Calculated properties

zinc-blende GaAs, pair made of a Si atom occupying a Ga lattice site and a Mg atom occupying a Ga lattice site, charge 0, atom: Mg with 4 As at 2.53 to 2.57 Å, part of the defect; r2SCAN ΔSCF (remark: such values missed their lab check, which had only other elements; one k-point can split like atoms by about 0.3 eV; the frozen core may make Mg's shifts 10 to 20% too large); Mg 2p core-level binding energy shift relative to substitutional Mg on the Ga site in charge state -1 0.31 eV; initial-state component of the Mg 2p XPS chemical shift, referenced to magnesium substituting for gallium in the -1 charge state 0.30 eV; final-state component of the Mg 2p CLS (vs. Mg_Ga with q = -1) 0.01 eV
monoclinic ZrO$_2$ [P2$_1$/c, monoclinic], pair made of a N atom occupying an O lattice site and a Mg atom occupying a Zr lattice site, charge +3, on the O site with 3 Zr at 2.05 to 2.16 Å, atom: Mg with 6 O at 1.96 to 2.24 Å, part of the defect; PBEsol ΔSCF on r2SCAN geometries (remark: such values missed their lab check, which had only other elements; the frozen core may make Mg's shifts 10 to 20% too large); Mg 2p core-level binding energy shift relative to substitutional Mg on the Zr site in charge state -2 0.98 eV
zinc-blende GaP [F$\bar{4}$3m, cubic], pair made of an O atom occupying a P lattice site and a Mg atom occupying a Ga lattice site, charge 0, atom: Mg with 1 O at 2.10 Å and 3 P at 2.52 Å, part of the defect; r2SCAN ΔSCF (remark: such values missed their lab check, which had only other elements; one k-point can split like atoms by about 0.3 eV; the frozen core may make Mg's shifts 10 to 20% too large); Mg 2p core-level binding energy shift relative to substitutional Mg on the Ga site in charge state -1 1.32 eV; initial-state component of the Mg 2p XPS chemical shift, referenced to magnesium substituting for gallium in the -1 charge state 1.11 eV; final-state component of the Mg 2p CLS (vs. Mg_Ga with q = -1) 0.21 eV
MgO [Fm-3m], Hg on Mg's site, charge 0, atom: Mg with 6 O at 1.98 to 2.12 Å, 4.3 Å from the defect; r2SCAN ΔSCF (remark: such values missed their lab check, which had only other elements; the frozen core may make Mg's shifts 10 to 20% too large); Mg 2p core-electron binding energy shift (ΔCEBE) relative to the pristine lattice -0.25 eV; Mg 2p initial-state CLS vs. defect-free bulk -0.18 eV; final-state contribution to the Mg 2p core-level shift relative to the perfect crystal -0.07 eV